## O3SbTa in I-4
r²SCAN+D4 results
formation energy per atom: -2.24 eV atom⁻¹

## Ba2BiO6Sc in Fm-3m
r²SCANh results
formation energy per atom: -2.68 eV atom⁻¹

## Li4Ba7Co4O17 in P-43m
r²SCAN+U results
formation energy per atom: -2.05 eV atom⁻¹

## CrSi2 in C2/c
GGA-PBE results
formation energy per atom: -0.36 eV atom⁻¹
lab value: CrSi2 (P6222): formation enthalpy = -80 kJ/mol (298 K)

## F6K2LiY in Fm-3m
r²SCAN results
formation energy per atom: -3.59 eV atom⁻¹

## AsFeTi in P4/nmm
r²SCAN+rVV10 results
formation energy per atom: -0.70 eV atom⁻¹

## AgBa2CoS4 in P2_1/m
r²SCAN+rVV10 results
formation energy per atom: -1.37 eV atom⁻¹

## KPt2Bi in P63/mmc
r²SCAN results
formation energy per atom: -0.16 eV atom⁻¹

## CoF4Mn in Cm
r²SCAN+U results
formation energy per atom: -2.62 eV atom⁻¹

## Ir6Mn6Ta in I4/mmm
r²SCAN results
formation energy per atom: -0.46 eV atom⁻¹

## MgCo2Sn in Fm-3m
GGA-PBE results
formation energy per atom: -0.05 eV atom⁻¹

## NaSrSb in P-62m
r²SCAN results
formation energy per atom: -1.03 eV atom⁻¹

## CuO5Si2 in Ama2
r²SCAN+D4 results
formation energy per atom: -2.40 eV atom⁻¹

## Cl2INa3 in Cmcm
GGA-PBE results
formation energy per atom: -1.61 eV atom⁻¹

## AlCrO6Sc2 in R3
r²SCAN+U results
formation energy per atom: -3.37 eV atom⁻¹

## Cl6Cu2Pb in P2_1
r²SCAN+rVV10 results
formation energy per atom: -0.98 eV atom⁻¹